* Cd1 S1 Se1 Zn1 [R3m], ε_[0001] = -3%, uniaxial: r²SCAN energy relative to the unstrained structure 6.225 meV/atom, uniaxial tensile stress (negative in compression) -2.661 GPa